First-principles data

1. tetragonal Hg2CdZnTe4 [I-42m], temperature: 600, bands: hse06, carriers: holes, doping: 19: strained cells' stresses (r2SCAN+rVV10) longitudinal modulus M passed to AMSET 66 GPa